Computed values

With HSE06 + one-dimensional multiphonon theory, we obtain for a Hf_Ge center in alpha-quartz GeO₂ (net spin 1 μB at charge +1 and 0 μB at charge 0) (remark: from an extrapolated curve; such values missed their lab check badly, and real capture can be far faster) a hole capture cross-section σp at 300 K via direct multiphonon emission, defect charge q = 0 before capture of 2e-17 cm², a hole capture cross-section σp at 150 K via direct multiphonon emission, defect charge q = 0 before capture of 1.5e-18 cm², a hole capture cross-section σp at 450 K via direct multiphonon emission, defect charge q = 0 before capture of 6.9e-17 cm², a hole capture coefficient Cp at 300 K by direct multiphonon capture, initial charge state 0 of 7.3e-11 cm³/s and an Ea of the hole-capture cross-section σp(T) around 300 K (initial charge state q = 0) of 0.09 eV.

Calculations on the F_O–Lu_Hf complex in baddeleyite-type HfO₂ (on the O site with 3 Hf neighbours at a mean 2.08 Å, net spin 1 μB at charge +1 and 0 μB at charge 0) with HSE06 + one-dimensional multiphonon theory (remark: the host also self-traps holes; from an extrapolated curve; such values missed their lab check badly, and real capture can be far faster) yield a hole capture cross-section σp at 300 K via direct multiphonon emission, defect charge q = 0 before capture of 3.1e-16 cm², a hole capture cross-section σp at 150 K via direct multiphonon emission, defect charge q = 0 before capture of 2.1e-17 cm², a hole capture cross-section σp at 450 K via direct multiphonon emission, defect charge q = 0 before capture of 1.1e-15 cm², a hole capture coefficient Cp at 300 K by direct multiphonon capture, initial charge state 0 of 2.1e-09 cm³/s and an Ea of the hole-capture cross-section σp(T) around 300 K (initial charge state q = 0) of 0.09 eV.

With r²SCAN + one-dimensional multiphonon theory with HSE06 coupling, we obtain for the Nᵢ–Oᵢ complex in Si (net spin 1 μB at charge 0 and 0 μB at charge -1) (remark: one charge is never the lowest (negative U); such values missed their lab check badly, and real capture can be far faster) a direct NMP electron capture cross section, 300 K, charge state 0 of 3.4e-15 cm².

Calculations on the S_As–Hᵢ complex in GaAs (net spin 0 μB at charge +2 and 1 μB at charge +1, in a metastable form at charge +1) with r²SCAN + one-dimensional multiphonon theory with HSE06 coupling (remark: one charge is never the lowest (negative U); the pair isn't bound at some charges; such values missed their lab check badly, and real capture can be far faster) yield a hole capture cross-section σp at 300 K via direct multiphonon emission, defect charge q = +1 before capture of 2.1e-17 cm².

Calculations on a vacancy of Ga next to interstitial H in beta-Ga2O3 (C2/m) (on the Ga site with 4 O neighbours at a mean 1.84 Å, net spin 1 μB at charge -1 and 0 μB at charge -2, in a metastable form at charge -1) with HISS + one-dimensional multiphonon theory with HSE06 coupling (remark: such values missed their lab check badly, and real capture can be far faster) yield a direct NMP electron capture cross section, 300 K, charge state -1 of 4.1e-22 cm².

Calculations on the Cu_Zn–Hᵢ complex in ZnO (net spin 1 μB at charge +1 and 0 μB at charge 0) with r²SCAN + one-dimensional multiphonon theory with HSE06 coupling (remark: other routes probably dominate; depends on where the coupling is taken; such values missed their lab check badly, and real capture can be far faster) yield a hole capture cross-section σp at 300 K via direct multiphonon emission, defect charge q = 0 before capture of 8.4e-17 cm².

With HSE06 + one-dimensional multiphonon theory, we obtain for the Be_Si–Cl_C complex in 4H-SiC (on the hexagonal site of C and the quasi-cubic site of Si, net spin 0 μB at charge +1 and 1 μB at charge 0, in a metastable form at charge +1) (remark: depends on the cell's size; from an extrapolated curve; near or past the s-wave limit, so it only shows fast capture; such values missed their lab check badly, and real capture can be far faster) a direct NMP electron capture cross section, 300 K, charge state +1 of 1.5e-13 cm², a direct NMP electron capture cross section, 150 K, charge state +1 of 2.9e-13 cm², a direct NMP electron capture cross section, 450 K, charge state +1 of 1.1e-13 cm², an electron capture coefficient Cn at 300 K by direct multiphonon capture, initial charge state +1 of 3e-06 cm³/s and an apparent activation energy for thermally activated electron capture, from σn(T) near 300 K, capture at charge +1 of -0.02 eV.

With HISS + one-dimensional multiphonon theory with HSE06 coupling, we obtain for the F_O–Li_Zn complex in monoclinic ZnGaInO₄ (#10) (with its cations ordered, on the O site with 3 In + 1 Zn neighbours at a mean 2.12 Å, net spin 2 μB at charge +2 and 1 μB at charge +1) (remark: such values missed their lab check badly, and real capture can be far faster) a hole capture cross-section σp at 300 K via direct multiphonon emission, defect charge q = +1 before capture of 2.4e-20 cm².

With HISS + one-dimensional multiphonon theory with HSE06 coupling, we obtain for an Ir_Si center in zinc-blende SiGe (an ordered alloy, net spin 1 μB at charge 0 and 0 μB at charge -1) (remark: the same atoms are lower as another defect; the spin is unsure; from an extrapolated curve; depends on where the coupling is taken; such values missed their lab check badly, and real capture can be far faster) a direct NMP electron capture cross section, 300 K, charge state 0 of 2.1e-15 cm².

Calculations on a Fe_Ti center in anatase TiO₂ (net spin 4 μB at charge 0 and 5 μB at charge -1) with r²SCAN + one-dimensional multiphonon theory with HSE06 coupling (remark: the carrier changes its orbital on the way; other routes probably dominate; depends on where the coupling is taken; such values missed their lab check badly, and real capture can be far faster) yield a direct NMP electron capture cross section, 300 K, charge state 0 of 2.2e-17 cm².

Calculations on the Ge_Ga–Nᵢ complex in GaN (net spin 1 μB at charge +1 and 0 μB at charge 0) with HISS + one-dimensional multiphonon theory with HSE06 coupling (remark: from an extrapolated curve; such values missed their lab check badly, and real capture can be far faster) yield a hole capture cross-section σp at 300 K via direct multiphonon emission, defect charge q = 0 before capture of 1.8e-20 cm².

With HISS + one-dimensional multiphonon theory with HSE06 coupling, we obtain for Al on N's site in wurtzite AlN (P63mc) (net spin 3 μB at charge +1 and 2 μB at charge 0) (remark: the carrier changes its orbital on the way; from an extrapolated curve; other routes probably dominate; such values missed their lab check badly, and real capture can be far faster) a direct NMP electron capture cross section, 300 K, charge state +1 of 1e-20 cm².

Calculations on the Al_Si–Sn_Si complex in low quartz (SiO₂) (net spin 1 μB at charge 0 and 0 μB at charge -1) with r²SCAN + one-dimensional multiphonon theory with HSE06 coupling (remark: the pair isn't bound at some charges; from an extrapolated curve; near or past the s-wave limit, so it only shows fast capture; depends on where the coupling is taken; such values missed their lab check badly, and real capture can be far faster) yield a hole capture cross-section σp at 300 K via direct multiphonon emission, defect charge q = -1 before capture of 1.5e-12 cm².

Calculations on the C_Al–Va_O complex in α-Al₂O₃ (net spin 2 μB at charge -1 and 1 μB at charge -2) with r²SCAN + one-dimensional multiphonon theory with HSE06 coupling (remark: the same atoms are lower as another defect; it has rearranged away from the named sites; from an extrapolated curve; other routes probably dominate; such values missed their lab check badly, and real capture can be far faster) yield a hole capture cross-section σp at 300 K via direct multiphonon emission, defect charge q = -2 before capture of 1.2e-19 cm².

With HSE06 + one-dimensional multiphonon theory, we obtain for the Al_Zr–Hᵢ complex in ZrHfO₄ (#7) (net spin 1 μB at charge -1 and 0 μB at charge -2, in a metastable form at charge -1) (remark: one charge is never the lowest (negative U); such values missed their lab check badly, and real capture can be far faster) a direct NMP electron capture cross section, 300 K, charge state -1 of 5.2e-17 cm², a direct NMP electron capture cross section, 150 K, charge state -1 of 7.4e-18 cm², a direct NMP electron capture cross section, 450 K, charge state -1 of 1.3e-16 cm², an electron capture coefficient Cn at 300 K by direct multiphonon capture, initial charge state -1 of 4.5e-10 cm³/s and an apparent activation energy for thermally activated electron capture, from σn(T) near 300 K, capture at charge -1 of 0.07 eV.

Calculations on the Mg_Si–Ti_Si complex in beta-Si₃N₄ (net spin 0 μB at charge 0 and 1 μB at charge -1, in a metastable form at charge -1) with HISS + one-dimensional multiphonon theory with HSE06 coupling (remark: one vibration describes it poorly; the carrier changes its orbital on the way; other routes probably dominate; such values missed their lab check badly, and real capture can be far faster) yield a hole capture cross-section σp at 300 K via direct multiphonon emission, defect charge q = -1 before capture of 1.3e-17 cm².

With HISS + one-dimensional multiphonon theory with HSE06 coupling, we obtain for a Hᵢ center in 2H-WSe₂ (net spin 0 μB at charge +1 and 1 μB at charge 0) (remark: the carrier changes its orbital on the way; from an extrapolated curve; near or past the s-wave limit, so it only shows fast capture; such values missed their lab check badly, and real capture can be far faster) a direct NMP electron capture cross section, 300 K, charge state +1 of 3.2e-13 cm².

With DD-r²SCAN + one-dimensional multiphonon theory with HSE06 coupling, we obtain for an Au_Zr center in monoclinic ZrO₂ (net spin 0 μB at charge -1 and 1 μB at charge -2) (remark: depends on where the coupling is taken; such values missed their lab check badly, and real capture can be far faster) a direct NMP electron capture cross section, 300 K, charge state -1 of 4.3e-20 cm².

Calculations on a Fe_Sn center in cassiterite (SnO₂) (net spin 3 μB at charge +1 and 4 μB at charge 0) with HSE06 + one-dimensional multiphonon theory (remark: a lower electronic state was found; other routes probably dominate; such values missed their lab check badly, and real capture can be far faster) yield a hole capture cross-section σp at 300 K via direct multiphonon emission, defect charge q = 0 before capture of 1.1e-17 cm², a hole capture cross-section σp at 150 K via direct multiphonon emission, defect charge q = 0 before capture of 1.6e-17 cm², a hole capture cross-section σp at 450 K via direct multiphonon emission, defect charge q = 0 before capture of 7.9e-18 cm², a hole capture coefficient Cp at 300 K by direct multiphonon capture, initial charge state 0 of 1e-10 cm³/s and an Ea of the hole-capture cross-section σp(T) around 300 K (initial charge state q = 0) of -0.02 eV.

With HSE06 + one-dimensional multiphonon theory, we obtain for C on Ge's site next to N on Ge's site in diamond-cubic Ge (Fd-3m) (net spin 1 μB at charge 0 and 0 μB at charge -1) (remark: other routes probably dominate; such values missed their lab check badly, and real capture can be far faster) a direct NMP electron capture cross section, 300 K, charge state 0 of 7.7e-18 cm², a direct NMP electron capture cross section, 150 K, charge state 0 of 4.6e-19 cm², a direct NMP electron capture cross section, 450 K, charge state 0 of 4.4e-17 cm², an electron capture coefficient Cn at 300 K by direct multiphonon capture, initial charge state 0 of 1.9e-10 cm³/s and an apparent activation energy for thermally activated electron capture, from σn(T) near 300 K, capture at charge 0 of 0.11 eV.

Calculations on a Cu_Y center in cubic Y₂O₃ (#206) (on the Y site with 6 O neighbours at a mean 2.28 Å, net spin 2 μB at charge +2 and 1 μB at charge +1) with HSE06 + one-dimensional multiphonon theory (remark: the same atoms are lower as another defect; the host also self-traps holes; such values missed their lab check badly, and real capture can be far faster) yield a hole capture cross-section σp at 300 K via direct multiphonon emission, defect charge q = +1 before capture of 5.6e-21 cm², a hole capture cross-section σp at 150 K via direct multiphonon emission, defect charge q = +1 before capture of 7.2e-23 cm², a hole capture cross-section σp at 450 K via direct multiphonon emission, defect charge q = +1 before capture of 4.8e-20 cm², a hole capture coefficient Cp at 300 K by direct multiphonon capture, initial charge state +1 of 3.8e-14 cm³/s and an Ea of the hole-capture cross-section σp(T) around 300 K (initial charge state q = +1) of 0.15 eV.